Simulation summary

α-alumina, Re_Al, charge +1, spin 3/2, about C3 symmetry, nucleus: Al with 6 O at 1.82 to 2.01 Å, 2.87 Å from the atom with the most spin, mean of 3 alike by hybrid DFT (HSE06) (remark: the isotropic part lacks core polarization) → a_iso(²⁷Al) 5.33 MHz, ²⁷Al dipolar hyperfine coupling b (A∥ = a_iso + 2b) 0.78 MHz
aluminum nitride, Zr_Al-Mg_Al, charge +1, spin 1/2, about Cs symmetry, nucleus: Al with 4 N at 1.89 to 1.90 Å, 2.85 Å from the atom with the most spin by r2SCAN on HSE06 geometries (remark: rough, as it's sensitive to the k-mesh; the isotropic part lacks core polarization) → a_iso(²⁷Al) 6.64 MHz, ²⁷Al dipolar hyperfine coupling b (A∥ = a_iso + 2b) 0.40 MHz